Calculated properties

compound & case & theory & remark & isotropic component of the aluminum-27 hyperfine interaction [MHz] & ²⁷Al dipolar hyperfine coupling b (A$_{∥}$ = a$_{iso}$ + 2b) [MHz] \\
\hline
corundum (aluminium oxide) & Mo$_\text{i}$, charge +2, spin 1, about S6 symmetry, nucleus: Al with 6 O at 1.81 to 2.03 Å, 2.88 Å from the atom with the most spin, mean of 6 alike & DD-PBE0 on HSE06 geometries & the isotropic part lacks core polarization & 3.12 & 0.71 \\
aluminum nitride & Be$_\text{Al}$–Zr$_\text{Al}$ center, charge +1, spin 1/2, about C1 symmetry, nucleus: Al with 4 N at 1.87 to 1.90 Å, 1.89 Å from the atom with the most spin, the lower in isotropic coupling's size of 2 such & r2SCAN on HSE06 geometries & the isotropic part lacks core polarization & -27.2 & 0.78 \\